Computed values

When a manganese-for-hafnium substitution in monoclinic HfO$_2$ [#14] (charge-state-specific ground-state geometry) is calculated with r2SCAN (remark: the supercell may bias an open shell's anisotropy; not checked against measurements), the formation energy sensitivity to equibiaxial tensile strain in the (001) plane for the defect with charge 0, ∂E$_{form}$/∂ε is 173 meV/% and the strain coefficient of the formation energy for uniaxial stress along [100], tension positive, charge state q = 0 is 26 meV/%.